DFT results

Calculations on α-PbO2-type magnesium hydride with DFT (r2SCAN) yield an ε(0) of 9.9.